| crystal | space group | system | theory | result |
|---|---|---|---|---|
| AuCoSr2N | P4/mmm, No. 123 | - | DFT-LDA | density of states N(E) averaged over approximately E_F ± 0.2 eV 0.415 states/eV per atom |
| ZnCsRbO2 | I4mm, No. 107 | - | evGW0@r2SCAN | calculated direct band gap 4.356 eV |
| Co6VTiSc4 | C2/m, No. 12 | - | PET-OMat-S (machine-learned potential) | G_VRH 50.98 GPa; VRH-averaged elastic modulus E 134.9 GPa; Poisson's ratio ν_H in the Hill approximation 0.323; longitudinal wave velocity of the polycrystalline aggregate 5.669 km s⁻¹; aggregate shear-wave velocity V_S 2.897 km s⁻¹; Debye temperature from elastic constants 397.1 K |
| Ba2V3O9 | P21 | +0.5% biaxial strain in the (001) plane | GGA-PBEsol | lowest Γ-point phonon frequency excluding acoustic modes (imaginary reported as negative) 49.75 cm^-1 |